{"formula": "Fe₁₃CoIr₂", "sg": "No. 123", "xc": "HSE03", "density of states within about 0.4 eV of the Fermi energy [states/eV per atom]": 0.368, "spin polarization near EF [%]": -34.55, "highest spin moment of any atom [μB]": 3.243}
{"formula": "Sc₂NiIn₈", "sg": "No. 123", "xc": "r²SCAN+rVV10", "formation energy [eV/atom]": -0.37}
{"formula": "LaAlPAs", "sg": "No. 8", "xc": "r2SCAN", "optical absorption threshold at 10 per micron [eV]": 1.788, "spectral reflectance at 589 nm [%]": 37.46, "refractive index at 589 nm": 3.965, "imaginary refractive index (589 nm)": 0.842, "refractive index at 193 nm": 1.447, "imaginary refractive index (193 nm)": 2.156}
{"formula": "Mn2AlB2 MAB phase", "sg": "Cmmm", "case": "+1% uniaxial strain along [001]", "xc": "PBEsol", "magnetization M [μB/atom]": 0.15}